First-principles data

Calculations on the reaction C5H14NSi* + H2 → SiMe3(NMe2) + H* at a full inhibitor layer of (dimethylamino)trimethylsilane (bound by SiMe3(NMe2) → SiC5H14N* + ½ H2; 2.0 per nm²) on bare molybdenum(110) (1.54 nm² cell, gas at 10 Pa) with transition-state theory on r²SCAN+rVV10 (remark: this method missed its lab check on layers' densities and losses) yield a log10 of the rate coefficient for desorption of the gaseous product in s⁻¹ at 250 °C of 9.0 and a log10 of the reactive sticking probability at 250 °C of -2.6.
With rev-vdW-DF2 on r²SCAN+rVV10 geometries, we obtain for Ni single atom on a free-standing 1H-WSe₂ monolayer with a single O-for-Se substitution in the top Se layer (remark: not checked against measurements) an Eb(top→bottom) through the sheet, referenced to the landing site of 2.02 eV and an Ea for penetration of the sheet from below, from the landing site of 2.36 eV.
Calculations on a K interstitial defect (Kᵢ) in sinoite (disilicon dinitride oxide) with HSE06 hybrid DFT (remark: a lower state may be missing; the carriers may be the host's own; a further charge may be stable; this method missed its lab check) yield an only thermodynamically stable charge state of 1 e.
With r2SCAN meta-GGA, we obtain for an O atom (bonded to 3 In and 1 Ga; 2.80 Å from the defect) at an O vacancy holding one H (charge -1; as H on metal; the missing O was bonded to 1 In and 2 Ga; nearest metals Ga at 1.7 Å, Ga at 1.9 Å, In at 2.0 Å, In at 3.2 Å and Ga at 3.2 Å) in amorphous In-Ga oxide (In:Ga = 3:1) (remark: not checked against measurements; a learned potential made the glass; it may ionize in a larger cell; metals trap two of the electrons, and in HSE06 such forms are almost never as stable as charge +1; without the cell's charged background, about 0.2 eV higher per unit of positive charge; with the core hole its sign may differ) an initial-state O 1s core-level shift (CLS) from the mean O binding energy in the defect-free film of 0.26 eV and a change in the atom's initial-state O 1s binding energy on introducing the defect of -0.16 eV.